DFT results

We ran r2SCAN-D4//PBE0-D3(BJ) on the gas-phase reaction BCl2(NMe2) → BCl(NMe2) + Cl (remark: not checked against measurements) and found that its BDE at 298 K is 485.9 kJ/mol.
We ran binary-encounter-Bethe (BEB) theory on Hartree-Fock orbitals with an ωB97M-V threshold on gaseous RhOF2 (name: difluorooxorhodium) (remark: not checked against measurements; Hartree-Fock's electronic state may differ from DFT's) and found that its total electron-impact ionization cross section at 12 eV is 0.0153 Å², its total electron-impact ionization cross section at 15 eV is 0.188 Å², its total electron-impact ionization cross section at 20 eV is 1.03 Å², its total electron-impact ionization cross section at 30 eV is 3.22 Å², its total electron-impact ionization cross section at 50 eV is 5.57 Å² and its total electron-impact ionization cross section at 70 eV is 6.55 Å².